DFT results

When the neutral Ra_{i} defect in MnRaTeO6 (P312, trigonal) (cell size N_atoms = 27) is calculated with DFT-r2SCAN, the maximum change in position of a host atom is 0.531 Å.